As measured, RuO2 (P42/mnm) has a formation enthalpy of -72.8 kcal/mol (298 K). DFT (r2SCAN) gives RuO2 [I41/amd] an enthalpy of formation of -1.00 eV atom⁻¹.
DFT-PBE gives BaCaTi2O6 [P4/mmm] (+2% [001] uniaxial strain) a volume per atom of 12.5 A^3/atom.
Measurements on unstrained Mg (hcp, P63/mmc) find a highest zone-centre phonon of 7.23 THz (290 K, Γ3+ mode, from force-constant fit to measured phonon data). EAM (force field) gives hcp magnesium [P63/mmc] (uniaxially strained by +2.25% along [11-20], zero transverse strain) (remark: without LO-TO splitting) a top zone-centre optical mode of 314 cm^-1.
HSEsol predicts that Cr4OSe3Cl4 [Pmm2] has a maximum local spin moment of 3.196 Bohr magnetons.
DFT-PBE predicts that Y4OsCo6Sn6 [Im-3m] has an enthalpy of formation of -0.32 eV atom⁻¹.
PET-MAD-S 1.6 (machine-learned potential) predicts that Sc2AlN3 [C2/c] has a volume per atom of 10.4 A^3/atom.
DFT (LDA) gives ZnSn2GeO4 [Cm] (remark: doubtful: it includes the strain energy of another functional's geometry) an enthalpy of formation of -1.44 eV atom⁻¹.
As measured, unstrained TiO2 (anatase, I41/amd) has a hole mass of 0.8 m_e (298 K). DFT (r2SCAN) predicts that rutile titanium dioxide [P42/mnm] (ε_biax = -3% in the (001) plane, all other strains zero) has a directionally averaged hole effective mass (harmonic mean) of 1.769 m_e, an E_strain of 32.90 meV/atom and a mean in-plane normal stress in the tension-positive convention of -17.53 GPa.